{"formula": "GeAtBr", "sg": "P3m1", "xc": "hybrid DFT (HSE06)", "calculated band gap [eV]": 2.36}
{"formula": "C5H4Br13Cu5N", "sg": "P-1", "xc": "hybrid DFT (HSE06)", "calculated band gap [eV]": 1.74}
{"formula": "ordered Cs0.5K0.5FeCl4", "sg": "C2/m", "xc": "hybrid DFT (HSE06)", "calculated band gap [eV]": 3.65}
{"formula": "Ba2GaAlTe5", "sg": "Cmc21", "xc": "hybrid DFT (HSE06)", "calculated band gap [eV]": 1.19}
{"formula": "Al2Np2O5", "sg": "P4/mmm", "xc": "hybrid DFT (HSE06)", "calculated band gap [eV]": 1.74}
{"formula": "Sr2BiPuO6", "sg": "C2/m", "xc": "DFT (r2SCAN)", "calculated band gap [eV]": 1.28}
{"formula": "Ba2CaGa2As4", "sg": "C2/m", "xc": "hybrid DFT (HSE06)", "calculated band gap [eV]": 0.52}
{"formula": "KZnFeF6", "sg": "Imma", "xc": "hybrid DFT (HSE06)", "calculated band gap [eV]": 4.47}
{"formula": "K2PrBiS4", "sg": "P2/m", "xc": "hybrid DFT (HSE06)", "remark": "4f levels left out", "calculated band gap [eV]": 2.81}
{"formula": "CrTe2", "sg": "P63mc", "xc": "hybrid DFT (HSE06)", "calculated band gap [eV]": 0.00}
{"formula": "ordered CeSiI0.5Br0.5", "sg": "P3m1", "xc": "hybrid DFT (HSE06)", "calculated band gap [eV]": 0.00}
{"formula": "Rb3CeU2S6", "sg": "C2/m", "xc": "r2SCAN+rVV10", "calculated band gap [eV]": 0.11}